{"formula": "HfZrO4", "sg": "Pc", "case": "Mg on Hf's site next to W on Hf's site, polar orthorhombic phase, Hf and Zr in alternate (001) planes, charge +1, spin 1/2, about C1 symmetry, nucleus: O with 1 Mg at 2.10 Å, 1 Hf at 2.28 Å and 1 Zr at 2.28 Å, with the most spin", "xc": "PBEsol on HSE06 geometries", "isotropic hyperfine interaction with the oxygen-17 nucleus [MHz]": -26.0, "A_dip(¹⁷O) (A∥ = A_iso + 2A_dip) [MHz]": -96.2, "oxygen-17 quadrupole coupling constant (QCC) [MHz]": -10.3, "integrated spin magnetization in the atom's Voronoi volume [electrons]": 0.658}
{"formula": "hafnium oxide (HfO2)", "sg": "#29", "case": "fluorine-on-oxygen substitution adjacent to a titanium-on-hafnium substitution, charge +2, spin 1/2, on the O site with 3 Hf at a mean 2.10 Å, about C1 symmetry, nucleus: O with 1 Ti at 1.88 Å and 2 Hf at 2.26 to 2.51 Å, 2.23 Å from the atom with the most spin", "xc": "HSE06", "remark": "the electron may be partly the host's own", "isotropic hyperfine interaction with the oxygen-17 nucleus [MHz]": -51.1, "A_dip(¹⁷O) (A∥ = A_iso + 2A_dip) [MHz]": -61.9, "oxygen-17 quadrupole coupling constant (QCC) [MHz]": -5.45, "asymmetry parameter of the electric-field-gradient (EFG) tensor": 0.55, "integrated spin magnetization in the atom's Voronoi volume [electrons]": 0.387, "N_s↑ − N_s↓ in the atom's PAW sphere [electrons]": 0.009}
{"formula": "rutile tin dioxide", "case": "chromium-on-tin substitution, charge +1, spin 1/2, about D2h symmetry, nucleus: O with 1 Cr at 1.89 Å and 2 Sn at 2.15 Å, 1.89 Å from the atom with the most spin, mean of 2 alike", "xc": "PBEsol on HSE06 geometries", "remark": "the ground state is unsure", "isotropic hyperfine interaction with the oxygen-17 nucleus [MHz]": 1.42, "A_dip(¹⁷O) (A∥ = A_iso + 2A_dip) [MHz]": 2.88, "oxygen-17 quadrupole coupling constant (QCC) [MHz]": 4.36, "integrated spin magnetization in the atom's Voronoi volume [electrons]": -0.035}
{"formula": "sapphire (alumina)", "case": "germanium-on-aluminum substitution adjacent to a zinc-on-aluminum substitution, charge -1, spin 1/2, about C3 symmetry, nucleus: O with 4 Al at 1.83 to 2.00 Å, 4.24 Å from the atom with the most spin, mean of 3 alike", "xc": "r2SCAN on HSE06 geometries", "remark": "this charge is never the stable one; in a test radical the isotropic part was over 25% off the all-electron value", "isotropic hyperfine interaction with the oxygen-17 nucleus [MHz]": -7.11, "A_dip(¹⁷O) (A∥ = A_iso + 2A_dip) [MHz]": -0.85}
{"formula": "baddeleyite (zirconia)", "case": "yttrium-on-zirconium substitution adjacent to an yttrium-on-zirconium substitution, charge -1, spin 1/2, about C1 symmetry, nucleus: O with 1 Zr at 2.12 Å and 2 Y at 2.27 to 2.34 Å, with the most spin", "xc": "DD-PBE0 on HSE06 geometries", "remark": "this charge is never the stable one", "isotropic hyperfine interaction with the oxygen-17 nucleus [MHz]": -37.0, "A_dip(¹⁷O) (A∥ = A_iso + 2A_dip) [MHz]": -120, "oxygen-17 quadrupole coupling constant (QCC) [MHz]": -15.0, "integrated spin magnetization in the atom's Voronoi volume [electrons]": 0.822}
{"formula": "zircon-type ZrSiO4", "case": "fluorine-on-oxygen substitution adjacent to a vacant zirconium site, charge 0, spin 1/2, about C1 symmetry, nucleus: O with 1 Si at 1.61 Å and 2 Zr at 2.15 to 2.28 Å, 2.72 Å from the atom with the most spin", "xc": "DD-PBE0 on HSE06 geometries", "remark": "this charge is never the stable one", "isotropic hyperfine interaction with the oxygen-17 nucleus [MHz]": -1.78, "A_dip(¹⁷O) (A∥ = A_iso + 2A_dip) [MHz]": -4.70, "integrated spin magnetization in the atom's Voronoi volume [electrons]": 0.024}
{"formula": "magnesium oxide (MgO)", "sg": "#225", "case": "aluminum-on-magnesium substitution adjacent to a titanium-on-magnesium substitution, charge 0, spin 3/2, about C2v symmetry, nucleus: O with 6 Mg at 2.09 to 2.11 Å, 3.63 Å from the atom with the most spin, mean of 4 alike", "xc": "HSE06", "isotropic hyperfine interaction with the oxygen-17 nucleus [MHz]": -3.91, "A_dip(¹⁷O) (A∥ = A_iso + 2A_dip) [MHz]": -0.31, "oxygen-17 quadrupole coupling constant (QCC) [MHz]": -0.32, "asymmetry parameter of the electric-field-gradient (EFG) tensor": 0.42, "integrated spin magnetization in the atom's Voronoi volume [electrons]": 0.007, "N_s↑ − N_s↓ in the atom's PAW sphere [electrons]": 0.001}
{"formula": "beta-gallium oxide", "case": "aluminum-on-gallium substitution adjacent to a lithium-on-gallium substitution, charge 0, spin 1, on the Ga site with 4 O at a mean 1.84 Å and the Ga site with 6 O at a mean 2.00 Å, about C1 symmetry, nucleus: O with 1 Ga at 1.90 Å, 1 Al at 1.94 Å and 1 Li at 1.98 Å, 3.06 Å from the atom with the most spin", "xc": "PBEsol on HSE06 geometries", "isotropic hyperfine interaction with the oxygen-17 nucleus [MHz]": -15.2, "A_dip(¹⁷O) (A∥ = A_iso + 2A_dip) [MHz]": -46.5, "oxygen-17 quadrupole coupling constant (QCC) [MHz]": -8.01, "integrated spin magnetization in the atom's Voronoi volume [electrons]": 0.611}
{"formula": "C-type yttrium oxide", "case": "germanium-on-yttrium substitution adjacent to a zirconium-on-yttrium substitution, charge +1, spin 1/2, on the Y site with 6 O at a mean 2.28 Å and the Y site with 6 O at a mean 2.28 Å, about C1 symmetry, nucleus: O with 1 Ge at 1.85 Å and 3 Y at 2.34 to 2.52 Å, 1.85 Å from the atom with the most spin", "xc": "PBEsol on HSE06 geometries", "remark": "this charge is never the stable one", "isotropic hyperfine interaction with the oxygen-17 nucleus [MHz]": -49.2, "A_dip(¹⁷O) (A∥ = A_iso + 2A_dip) [MHz]": -12.4, "oxygen-17 quadrupole coupling constant (QCC) [MHz]": -5.00, "integrated spin magnetization in the atom's Voronoi volume [electrons]": 0.084}
{"formula": "rutile germanium dioxide", "case": "scandium-on-germanium substitution, charge 0, spin 1/2, about Cs symmetry, nucleus: O with 3 Ge at 1.89 to 1.91 Å, 2.61 Å from the atom with the most spin, mean of 2 alike", "xc": "DD-PBE0 on HSE06 geometries", "isotropic hyperfine interaction with the oxygen-17 nucleus [MHz]": -5.53, "A_dip(¹⁷O) (A∥ = A_iso + 2A_dip) [MHz]": -7.05, "oxygen-17 quadrupole coupling constant (QCC) [MHz]": 7.55, "integrated spin magnetization in the atom's Voronoi volume [electrons]": 0.036}
{"formula": "α-quartz silica", "case": "nitrogen-on-oxygen substitution adjacent to a sulfur-on-oxygen substitution, charge 0, spin 1/2, about C1 symmetry, nucleus: O with 2 Si at 1.61 to 1.62 Å, 3.12 Å from the atom with the most spin", "xc": "PBEsol on HSE06 geometries", "isotropic hyperfine interaction with the oxygen-17 nucleus [MHz]": -2.57, "A_dip(¹⁷O) (A∥ = A_iso + 2A_dip) [MHz]": -1.14, "oxygen-17 quadrupole coupling constant (QCC) [MHz]": -5.20, "integrated spin magnetization in the atom's Voronoi volume [electrons]": 0.008}
{"formula": "tetragonal SrTiO3", "sg": "I4/mcm", "case": "Hg on Ti's site, charge -1, spin 1/2, about C1 symmetry, nucleus: O with 1 Ti at 1.78 Å, 1 Hg at 2.24 Å and 3 Sr at 2.47 to 2.99 Å, 2.24 Å from the atom with the most spin", "xc": "DD-PBE0 on HSE06 geometries", "remark": "this charge is never the stable one; some of the distortion may be the host's own", "isotropic hyperfine interaction with the oxygen-17 nucleus [MHz]": 8.59, "A_dip(¹⁷O) (A∥ = A_iso + 2A_dip) [MHz]": 0.42, "oxygen-17 quadrupole coupling constant (QCC) [MHz]": -1.44, "integrated spin magnetization in the atom's Voronoi volume [electrons]": -0.007}
{"formula": "B4 zinc oxide", "case": "osmium-on-zinc substitution, charge +3, spin 1/2, about Cs symmetry, nucleus: O with 1 Os at 2.02 Å and 3 Zn at 2.06 to 2.08 Å, 2.02 Å from the atom with the most spin", "xc": "DD-PBE0 on HSE06 geometries", "isotropic hyperfine interaction with the oxygen-17 nucleus [MHz]": -3.94, "A_dip(¹⁷O) (A∥ = A_iso + 2A_dip) [MHz]": -9.61, "oxygen-17 quadrupole coupling constant (QCC) [MHz]": -3.92, "integrated spin magnetization in the atom's Voronoi volume [electrons]": 0.055}
{"formula": "hexagonal lanthanum oxide", "sg": "#164", "case": "oxygen interstitial adjacent to an oxygen interstitial, charge -1, spin 1/2, about C1 symmetry, nucleus: O with 6 O at 2.41 to 2.65 Å and 6 La at 2.53 to 2.72 Å, part of the defect and with the most spin", "xc": "DD-PBE0 on HSE06 geometries", "remark": "this charge is never the stable one", "isotropic hyperfine interaction with the oxygen-17 nucleus [MHz]": -38.4, "A_dip(¹⁷O) (A∥ = A_iso + 2A_dip) [MHz]": -114, "oxygen-17 quadrupole coupling constant (QCC) [MHz]": -13.6, "integrated spin magnetization in the atom's Voronoi volume [electrons]": 0.749}